{"compound": "the reaction MoH2Cp2* → MoH2(cyclo[CCHCHCHCH])(Cp)* + H* on Mo(110) precovered with 11.4 O per nm²", "system": "1.75 nm² cell", "method": "harmonic transition-state theory on RPBE//rev-vdW-DF2", "remark": "the layer has a lower arrangement that the search missed; the barrier may be far too high, as the path may not begin at the reactant's lowest pose; the layer rearranges into a higher form than its reference, and a lower one may exist; may be too fast, as any rise to the separated fragments isn't counted", "log10 of the reactive sticking probability at 300 °C, assuming no blocking by the layer": -18.7}
{"compound": "O2(ads) → 2 O(ads) on Rh(111) covered with 6.0 CO nm⁻²", "system": "slab cell with a surface area of 1.01 nm²", "method": "harmonic transition-state theory on rev-vdW-DF2", "remark": "this method missed its lab check on clean surfaces' barriers; any barrier to entering the layer is left out", "log10 of the reactive sticking probability at 300 °C, assuming no blocking by the layer": 0.0}
{"compound": "conversion of surface-bound H2O to surface-bound OH and one H adatom on Ru(10-15) with acac preadsorbed at an areal density of 1.8 nm⁻²", "system": "1.69 nm² cell, acac: acetylacetonate", "method": "harmonic transition-state theory on RPBE//rev-vdW-DF2", "remark": "the barrier may be far too high, as the path may not begin at the reactant's lowest pose; any barrier to entering the layer is left out", "log10 of the reactive sticking probability at 300 °C, assuming no blocking by the layer": -6.4}
{"compound": "the reaction Al(C2H5)3* → Al(C2H5)2* + C2H5* on Al-terminated θ-CuAl2(001) precovered with 4.1 C2H5 per nm²", "system": "1.46 nm² cell", "method": "harmonic transition-state theory on rev-vdW-DF2", "remark": "this method missed its lab check on clean surfaces' barriers; the layer rearranges into a higher form than its reference, and a lower one may exist; getting through the layer probably has a higher barrier; may be too fast, as any rise to the separated fragments isn't counted", "log10 of the reactive sticking probability at 300 °C, assuming no blocking by the layer": -4.3}
{"compound": "reaction Ir(MeCp)(chd)* → Ir(cyclo[C(CH2)CHCHCHCH])(chd)* + H* on Ir(111) precovered with 7.4 O per nm²", "system": "1.61 nm² cell, chd: 1,3-cyclohexadiene", "method": "harmonic transition-state theory on optB88-vdW//rev-vdW-DF2", "remark": "the same calculation in rev-vdW-DF2 missed its lab check on clean surfaces' barriers; the barrier may be too high, as the path starts above the reactants' lowest state; any barrier to entering the layer is left out; may be too fast, as any rise to the separated fragments isn't counted", "log10 of the reactive sticking probability at 300 °C, assuming no blocking by the layer": -4.9}
{"compound": "reaction Mo(N(CH3)2)4* → Mo(CH3NCH2)(N(CH3)2)3* + H* on Si-terminated tetragonal MoSi2(112) precovered with 15.7 Si per nm²", "system": "slab cell with a surface area of 1.65 nm²", "method": "harmonic transition-state theory on rev-vdW-DF2", "remark": "this method missed its lab check on clean surfaces' barriers; the barrier may be too high, as the path starts above the reactants' lowest state; the layer rearranges into a lower form than its reference; the search may have missed a lower arrangement of the layer; the layer is metastable; may be too fast, as any rise to the separated fragments isn't counted", "common logarithm of the reaction probability per molecule striking the surface from the gas at 300 °C": 0.0}
{"compound": "surface reaction Si3H8_ads → SiH3SiHSiH3_ads + H_ads on NiSi(010) terminated by both Ni and Si atoms (axis convention b < a < c)", "method": "harmonic transition-state theory on RPBE//rev-vdW-DF2", "remark": "further bonds break past the saddle", "common logarithm of the reaction probability per molecule striking the surface from the gas at 300 °C": -2.8}
{"compound": "TiF4* dissociation to TiF3* + F* over Ti-precovered (17.6 nm⁻²), Si-terminated C54-TiSi2(111)", "system": "slab cell with a surface area of 1.36 nm²", "method": "harmonic transition-state theory on RPBE//rev-vdW-DF2", "remark": "the saddle has no imaginary mode on a rigid slab; may be too fast, as any rise to the separated fragments isn't counted", "common logarithm of the reaction probability per molecule striking the surface from the gas at 300 °C": 0.0}